La₃Ge (Pm3̄m, No. 221), using the La₃Sn cell parameters
functional: DFT (PBEsol)
remark: doubtful
ρ(300 K): 111.4 uOhm cm